Task: estimate the MN12-SX result for orthorhombic Sr<sub>3</sub>GeO in Pnma (remark: doubtful: the k-mesh, or the interpolation on it, may be too coarse).
Answer: onset of strong absorption (10 per μm) 1.112 eV, reflectance at 589 nm 36.23 %, refractive index at 589 nm 3.701 and extinction coefficient at 589 nm 1.055